Calculated properties

Formula, Symmetry, System, Theory, Remark, Result
silicon, Fd3̄m, "nickel interstitial at the 30° Shockley partial, Burgers vector 1/6⟨112⟩, line along ⟨110⟩, glide plane (111), core structure: glide set, with its core atoms paired along the line, one defect per 15.4 Å of line", r2SCAN, this method missed its lab check, "dislocation binding energy for a Fermi level 0.14 eV above the valence band maximum, positive if attractive 0.64 eV; dislocation binding energy for a Fermi level 0.73 eV above the valence band maximum, positive if attractive 0.64 eV"
W, Im-3m, "interstitial He at the 1/2⟨111⟩ 71° mixed dislocation, Burgers vector 1/2⟨111⟩, line along ⟨111⟩, glide plane (110), one defect per 8.2 Å of line", PBEsol, the same calculation in r2SCAN missed its lab check, "segregation energy to the dislocation, sign chosen so that positive means attraction 2.95 eV"
silicon carbide, P6₃mc, "Mo_Si at the Si core of the basal-plane 90° Shockley partial dislocation, 4H polytype, Burgers vector 1/3⟨1-100⟩, line along ⟨11-20⟩, glide plane (0001), core structure: glide set, with the double-period reconstruction, one defect per 12.3 Å of line", dielectric-dependent r2SCAN hybrid on r2SCAN geometries, the same calculation in r2SCAN missed its lab check in Si, binding energy to the dislocation in charge state 0 (positive = attractive) 1.12 eV
gallium arsenide, F4̄3m, "C_Ga substitutional defect at a 30° Shockley partial with As core, Burgers vector 1/6⟨112⟩, line along ⟨110⟩, glide plane (111), core structure: glide set, with its core atoms paired along the line, one defect per 16.0 Å of line", HSE06 on r2SCAN geometries, the same calculation in r2SCAN missed its lab check in Si, "dislocation binding energy with the Fermi level at the middle of the band gap, positive if attractive, defect charge +1 in the bulk and 0 at the dislocation core 0.44 eV; binding energy to the dislocation in charge state +1 (positive = attractive) 0.40 eV; binding energy to the dislocation in charge state 0 (positive = attractive) 0.96 eV; binding energy to the dislocation in charge state -1 (positive = attractive) 1.43 eV"